the reaction BHCl* → BH* + Cl* on Co(0001) | harmonic transition-state theory on RPBE//rev-vdW-DF2 | log10(kf/s⁻¹) at 200 °C 5.6 | log10(kf/s⁻¹) at 300 °C 6.8 | log10(kf/s⁻¹) at 400 °C 7.6 | base-10 logarithm of the per-site reverse rate constant in s⁻¹ at 300 °C and unit coverages 6.6
splitting of MoO(C6H6)* into co-products MoO* and C6H6* on the (110) face of molybdenum | harmonic transition-state theory on optB88-vdW//rev-vdW-DF2 (remark: the same calculation in rev-vdW-DF2 missed its lab check on barriers; the saddle has no imaginary mode on a rigid slab) | log10(kf/s⁻¹) at 200 °C 6.6 | log10(kf/s⁻¹) at 300 °C 7.7 | log10(kf/s⁻¹) at 400 °C 8.4 | base-10 logarithm of the per-site reverse rate constant in s⁻¹ at 300 °C and unit coverages 9.4
H-transfer step from adsorbed N2H4 to the Ir(111) surface, N2H4* → NH2NH* + H* | harmonic transition-state theory on r²SCAN+rVV10//rev-vdW-DF2 (remark: the same calculation in rev-vdW-DF2 missed its lab check on barriers) | log10(kf/s⁻¹) at 200 °C 6.6 | log10(kf/s⁻¹) at 300 °C 7.7 | log10(kf/s⁻¹) at 400 °C 8.4 | base-10 logarithm of the per-site reverse rate constant in s⁻¹ at 300 °C and unit coverages 3.5 | log10 of the reaction probability per incident gas molecule at 300 °C 0.0
H2O* → OH* + H* on Rh(111) already carrying 7.0 × 10¹⁴ Cl adatoms/cm², supercell area of 1.01 nm² | harmonic transition-state theory on optB88-vdW//rev-vdW-DF2 (remark: the same calculation in rev-vdW-DF2 missed its lab check on clean surfaces' barriers) | log10(kf/s⁻¹) at 200 °C -1.4 | log10(kf/s⁻¹) at 300 °C 1.2 | log10(kf/s⁻¹) at 400 °C 3.0 | base-10 logarithm of the per-site reverse rate constant in s⁻¹ at 300 °C and unit coverages 9.4 | log₁₀ of the reaction probability per gas-surface collision at 300 °C, without blocking by the layer -10.0